Simulation summary

1. Ca2AuSn (P4/mmm): HISS electronic DOS in a window of about ±0.2 eV centered on the Fermi energy 0.368 states/eV per atom
2. Rh4Ni (I4/m), at 10 GPa: HSE06 electronic DOS in a window of about ±0.2 eV centered on the Fermi energy 0.964 states/eV per atom
3. In2NAs (Pmc21): WC electronic DOS in a window of about ±0.2 eV centered on the Fermi energy 0.071 states/eV per atom
4. HfMo2VC4 (P4/mmm): PBEsol electronic DOS in a window of about ±0.2 eV centered on the Fermi energy 0.464 states/eV per atom, Voigt–Reuss–Hill shear modulus 198.8 GPa, isotropic Young's modulus in the Voigt–Reuss–Hill (VRH) scheme 493.2 GPa, elastic stiffness coefficient c11 663.3 GPa, elastic stiffness coefficient c12 143.9 GPa, elastic stiffness coefficient c13 139.8 GPa
5. ordered Sn2.5Ge1.5C (R3m), at 4 GPa: r2SCAN+SOC electronic DOS in a window of about ±0.2 eV centered on the Fermi energy 0.127 states/eV per atom
6. Y3ScO (Pm-3m): HSE12s electronic DOS in a window of about ±0.2 eV centered on the Fermi energy 1.083 states/eV per atom
7. PbGe2Si5 (R3m): GFN1-xTB (tight binding) electronic DOS in a window of about ±0.2 eV centered on the Fermi energy 0.221 states/eV per atom
8. ZrNbF6 (Fm-3m), on the lattice of TiNbF6: PBEsol (remark: doubtful: a missing or small moment may come from starting with too little spin, or none) electronic DOS in a window of about ±0.2 eV centered on the Fermi energy 0.875 states/eV per atom
9. Fe3Al (Fm-3m): MVS electronic DOS in a window of about ±0.2 eV centered on the Fermi energy 0.849 states/eV per atom, average vF 3.387 10⁵ m/s, electron spin polarization in an energy window around EF -62.79 %, maximum local spin moment 2.643 Bohr magnetons; vs measured: ordered moment = 1.46 μB (D03, for Fe, Fe1 site)
10. antiperovskite Ni3ZnC, +1.6% biaxial strain in the (001) plane: r2SCAN-L electronic DOS in a window of about ±0.2 eV centered on the Fermi energy 0.955 states/eV per atom, E_strained − E_unstrained 6.416 meV/atom, mean biaxial stress (tension positive) 5.837 GPa
11. CaLa (P-3m1): PBEsol electronic DOS in a window of about ±0.2 eV centered on the Fermi energy 1.571 states/eV per atom, average vF 2.190 10⁵ m/s, direction-averaged Drude plasma frequency 2.799 eV, in-plane Drude plasma frequency 2.720 eV, bare c-axis plasma frequency ωp,c 2.949 eV, bulk resistivity × MFP, directional mean 19.19 10⁻¹⁶ Ω m²
12. Ga3SbNAs3 (Amm2), on the lattice of Ga3AlNAs3: r2SCAN electronic DOS in a window of about ±0.2 eV centered on the Fermi energy 0.309 states/eV per atom
13. Y2NiCuC (P4/mmm): r2SCAN+rVV10 electronic DOS in a window of about ±0.2 eV centered on the Fermi energy 0.578 states/eV per atom
14. Fe2Ni2Al (R-3m): optB86b-vdW electronic DOS in a window of about ±0.2 eV centered on the Fermi energy 1.050 states/eV per atom, electron spin polarization in an energy window around EF -55.45 %, maximum local spin moment 2.364 Bohr magnetons
15. ZrTiFeAl3 (R3m): LDA electronic DOS in a window of about ±0.2 eV centered on the Fermi energy 1.117 states/eV per atom, electron spin polarization in an energy window around EF -11.71 %, maximum local spin moment 1.115 Bohr magnetons
16. ZrTe2 (P63mc), on the lattice of TiTe2: rMS-RPBEl electronic DOS in a window of about ±0.2 eV centered on the Fermi energy 0.371 states/eV per atom
17. Hf2SbS (R3m): PBEsol electronic DOS in a window of about ±0.2 eV centered on the Fermi energy 0.587 states/eV per atom, average vF 5.040 10⁵ m/s, Voigt–Reuss–Hill shear modulus 61.80 GPa, isotropic Young's modulus in the Voigt–Reuss–Hill (VRH) scheme 160.1 GPa, elastic stiffness coefficient c11 188.4 GPa, elastic stiffness coefficient c12 75.62 GPa
18. LaCu3B (Pm-3m), on the lattice of LaRh3B: r2SCAN electronic DOS in a window of about ±0.2 eV centered on the Fermi energy 0.549 states/eV per atom
19. TiTaC (P21/m): PBEsol electronic DOS in a window of about ±0.2 eV centered on the Fermi energy 0.790 states/eV per atom, direction-averaged Drude plasma frequency 3.288 eV, bulk resistivity × MFP, directional mean 13.31 10⁻¹⁶ Ω m²
20. Ti4PAsBiSb (P2/m), +1.5% biaxial strain in the (001) plane: PBEsol electronic DOS in a window of about ±0.2 eV centered on the Fermi energy 0.630 states/eV per atom, E_strained − E_unstrained 3.863 meV/atom, mean biaxial stress (tension positive) 2.217 GPa
21. MgYCu2Ga2 (P-3m1): rev-vdW-DF2 electronic DOS in a window of about ±0.2 eV centered on the Fermi energy 0.508 states/eV per atom
22. Hf2RhAu3 (P4mm), +0.5% uniaxial strain along [110]: HSE06 electronic DOS in a window of about ±0.2 eV centered on the Fermi energy 0.346 states/eV per atom, E_strained − E_unstrained 0.363 meV/atom, axial stress under uniaxial loading (tensile positive) 1.314 GPa
23. AgHfZn4 (P6/mmm), on the lattice of MgHfZn4: LDA electronic DOS in a window of about ±0.2 eV centered on the Fermi energy 0.388 states/eV per atom
24. MnP-type NiGe, +2% uniaxial strain along [001], other dimensions held: LDA electronic DOS in a window of about ±0.2 eV centered on the Fermi energy 0.320 states/eV per atom, E_strained − E_unstrained 3.321 meV/atom, axial stress under uniaxial loading (tensile positive) 3.978 GPa